compound, space group, system, functional, result
NbAu4, R-3m, "(10-11) surface, 10.0 Å film", BEEF-vdW, density of states within about 0.2 eV of the Fermi energy 0.419 states/eV per atom
MgYSn2, P4/mmm, "neutral Mg vacancy, 32-atom cell", r2SCAN+SOC, density of states within about 0.4 eV of the Fermi energy 0.452 states/eV per atom